{"compound": "CMo2", "space_group": "P-3m1", "system": "-1.5% biaxial strain in the (10-10) plane", "method": "PET-OMAD-S (machine-learned potential)", "remark": "without LO-TO splitting", "highest optical phonon frequency at Γ [1/cm]": 681}
{"compound": "monoclinic PtZrS3Se", "space_group": "Cm", "method": "r2SCAN meta-GGA", "remark": "doubtful", "harmonic mean of the directional hole effective masses [m_e]": 0.497}
{"compound": "SiO2", "space_group": "Pna21", "measured": "SiO2 (phase not stated): band gap = 9.0 eV (300 K)", "method": "vdW-DF3-opt2", "theoretical E_gap [eV]": 5.57}
{"compound": "trigonal MoSi4C5", "space_group": "P3m1", "method": "r2SCAN meta-GGA", "unit-cell edge length a [Å]": 3.096, "unit-cell parameter c [Å]": 13.10, "volumetric mass density [g cm⁻³]": 4.100, "mean NN distance [Å]": 1.900}